product complex of the gas-phase ligand metathesis IrF₆ + Al(N(CH₃)₂)3 → Ir(N(CH₃)₂)F₅ + Al(N(CH₃)₂)2F, quartet / ωB97X-D3(BJ) (remark: spin-contaminated) / entropy relative to the separated reactants at 298 K and 1 bar -120.6 J/(mol K) / F-Al distance (shortest additional bond between the two reactants) 1.85 Å / F-Al Mayer bond order (shortest additional bond between the two reactants) 0.64 / F-Al distance (longest additional bond between the two reactants) 1.87 Å / F-Al Mayer bond order (longest additional bond between the two reactants) 0.63 / sum of Hirshfeld atomic charges Σq over the fragment from reactant 1 -1.16 e
product complex of the gas-phase ligand exchange Ni(Me-amd)2 + AlH3 → NiH(Me-amd) + AlH2(Me-amd), singlet; Me-amd: N,N'-dimethylacetamidinate / ωB97X-D3(BJ) (remark: spin-contaminated) / entropy relative to the separated reactants at 298 K and 1 bar -185.0 J/(mol K) / internuclear distance R(N–Al) of the additional bond between the two reactant fragments 1.94 angstrom / Mayer bond order of the additional N–Al bond between the two reactants 0.64 / sum of Hirshfeld atomic charges Σq over the fragment from reactant 1 0.16 e
the product complex of the gas-phase abstraction Cu(iPr-amd) + NH2 → Cu(CH3CH(CH3)NC(CH3)NC(CH3)CH3) + NH3, doublet; iPr-amd: N,N'-diisopropylacetamidinate / ωB97X-D3(BJ) / entropy relative to the separated reactants at 298 K and 1 bar -132.2 J/(mol K) / internuclear distance R(Cu–N) of the additional bond between the two reactant fragments 1.97 angstrom / Mayer bond order of the additional Cu–N bond between the two reactants 0.50 / sum of Hirshfeld atomic charges Σq over the fragment from reactant 1 -0.05 e / net spin population (α − β) on the first reactant moiety 0.98
reactant complex of the gas-phase protolysis TaHCp2Cl2 + HCl → TaCp2Cl3 + H2, singlet / ωB97X-D3(BJ) / entropy relative to the separated reactants at 298 K and 1 bar -134.4 J/(mol K) / sum of Hirshfeld atomic charges Σq over the fragment from reactant 1 0.10 e
intermediate of the gas-phase ligand exchange Ir(EtCp)(cod) + AlCl3 → Ir(cod)Cl + Al(EtCp)Cl2, singlet, with both the old and the new bonds; cod: 1,5-cyclooctadiene / ωB97X-D3(BJ) / entropy relative to the separated reactants at 298 K and 1 bar -179.9 J/(mol K) / sum of Hirshfeld atomic charges Σq over the fragment from reactant 1 0.19 e
the reactant complex of the gas-phase abstraction Nb(CH3)3Cl2 + Cl → Nb(CH2)(CH3)2Cl2 + HCl, doublet / ωB97X-D3(BJ) / entropy relative to the separated reactants at 298 K and 1 bar -125.2 J/(mol K) / internuclear distance R(Nb–Cl) of the additional bond between the two reactant fragments 2.55 angstrom / Mayer bond order of the additional Nb–Cl bond between the two reactants 0.60 / Cl–Cl distance (additional bond between the reactants) 2.49 angstrom / chlorine–chlorine Mayer bond order for the additional bond joining the two reactants 0.47 / sum of Hirshfeld atomic charges Σq over the fragment from reactant 1 0.06 e